r2SCAN gives AcRhAsO (No. 129) (remark: the magnetic order is undecided) a magnetic moment of 0.10 μB/atom.

r2SCAN predicts that Y2Co3Ru3B4 (No. 191) has a magnetic moment of 0.00 μB/atom.

rev-vdW-DF2 gives (NF4)(AsF6) (No. 85) a magnetic moment of 0.00 μB/atom.

r2SCAN gives Sc2In2Hf2N3 (No. 164) a magnetic moment of 0.00 μB/atom.